DFT results

zinc-blende cadmium telluride, Ag_Cd–V_Te complex, charge +1, atom: Te with 1 Ag at 2.71 Å and 3 Cd at 2.80 to 2.82 Å, 2.7 Å from the defect by r²SCAN → ground-state Bader charge of Te -0.53 e, Te Bader charge variation ΔQ with respect to the perfect lattice 0.07 e
ruthenium (P6_3/mmc), cleavage fracture on a (0001) plane decorated with Te_Ru substitutional defects, 3.95 Te atoms/nm² (1 per 4 primitive surface cells), charge-neutral supercell, cleaved between atomic layers 2.13 Å apart, Te on the relaxed cleavage surface by r²SCAN → Bader charge on Te -0.01 e, minimum Te-Ru distance 2.651 angstrom, Te height above the topmost host atom 1.06 angstrom